Calculated properties

Sb₂Te₂Se, isolated sheet, +2% in-plane biaxial strain by DFT-PBE -> ionisation energy 5.0 eV
B2PN, sheet by DFT-HSE06 -> ionisation energy 5.6 eV
WSSe, isolated sheet by DFT-PBE (remark: doubtful) -> ionisation energy 5.1 eV
PtZrSe₂Te₂, isolated sheet by DFT-PBEsol (remark: doubtful) -> ionisation energy 4.7 eV
MoS₂, isolated sheet, +1.2% in-plane biaxial strain by DFT-PBE -> ionisation energy 5.8 eV
WMoS4, sheet by DFT-HSE06 (remark: doubtful: the step to a band edge, which was taken from another method's bands, may not hold here) -> ionisation energy 6.1 eV
TiBr₃, isolated sheet, same cell size and shape as TiCl₃ by DFT-HSE06 (remark: doubtful: this k-mesh is coarse for a metal) -> ionisation energy 6.6 eV
MoSeTe, isolated sheet, +2.4% in-plane biaxial strain by DFT-r2SCAN (remark: doubtful) -> ionisation energy 5.7 eV
ordered CdS₀.₅Se₀.₅, isolated sheet by PBE0@PBE (remark: doubtful) -> ionisation energy 5.7 eV
MoWS2Te2, sheet by DFT-PBEsol (remark: doubtful) -> ionisation energy 5.9 eV
ScBiSeTe₂, isolated sheet, uniaxial ε = +4.8% along the shortest lattice translation by AM05 -> ionisation energy 5.5 eV
WSe₂, isolated sheet by HSEsol -> ionisation energy 5.6 eV